Calculated properties

Q: What does DFT (r2SCAN) give for Au2InGaO6 [C2/c]?
A: The slope of E_g versus pressure is 17.7 meV/GPa, the computed band-gap deformation potential dE_g/d ln V is -2.54 eV, the computed derivative of the smallest direct gap with respect to ln V is -1.98 eV and the bulk modulus of elasticity is 144 GPa.

Task: estimate the DFT (r2SCAN) result for LaCo2Ni [R3m].
Answer: B_0 87 GPa

Q: What does DFT (r2SCAN) give for LaPt3Ge [I4mm]?
A: The La 5d electron count per atom (filled states) is 2.1, the occupied La 5d band center relative to the Fermi level is -3.20 eV, the La 4f electron count per atom (filled states) is 0.2, the occupied La 4f band center relative to the Fermi level is -2.41 eV, the Pt 5d electron count per atom (filled states) is 9.0 and the occupied Pt 5d band center relative to the Fermi level is -3.60 eV.

Q: What does r2SCAN+rVV10 give for RbBeSnCl5 [C2/c]?
A: The ⟨q_Bader⟩(Rb) is 0.88 e, the ⟨q_Bader⟩(Be) is 1.73 e, the ⟨q_Bader⟩(Sn) is 1.37 e and the ⟨q_Bader⟩(Cl) is -0.79 e.